DFT results

compound; space group; system; method; result
Sr16Ca7AlVW7O48; P1; -; r2SCANh; crystallographic density D_x 5.85 g cm⁻³
LiSi2N3; Cmc2_1; interstitial H atom; DFT-LDA; "binding energy for single-H insertion -2.57 eV; relaxation volume Ω_rel of an interstitial hydrogen atom 2.1 Å³; difference in total cell magnetic moment (with minus without one interstitial H atom) 1 μ_B"